Within DFT-PBEsol, KNaS (space group F-43m) is found to have a static permittivity of 7.2.